We ran DFT (r2SCAN) on TiFe2Co5 (I4/mmm) (remark: doubtful) and found that its magnetization M is 1.69 μB/atom.

We ran hybrid DFT (HSE06) on LaCoRhPt3 (Imma) (remark: not the ground state) and found that its magnetization M is 0.47 μB/atom.

We ran hybrid DFT (HSE06) on a (001) surface slab of IrPt (thickness ≈ 8 Å, Co substituted for the outermost Ir) and found that its magnetization M is 0.99 μB/atom.

We ran r2SCAN+rVV10 on the Sc4NbCo5 (101) surface (P4/mmm) (12.1 Å thick film) and found that its magnetization M is 0.37 μB/atom.